Simulation summary

crystal	case	theory	remark	formation energy from bulk corundum (α, R$\bar{3}$c) and free H$_2$O molecules at 0 K [meV per cation]	energy of the parent crystal relative to bulk α (corundum, R$\bar{3}$c) [meV per cation]
(010)-cut slab of θ-Al$_2$O$_3$ (C2/m) with 10 cationic layers and vacuum on both sides	top and bottom surfaces each with 3 H$_2$O added per 64 Å², Miller indices of the 11.8 × 2.9 × 5.6 Å cell	PBEsol on r2SCAN+rVV10 geometries	not checked against measurements	183.4	94.7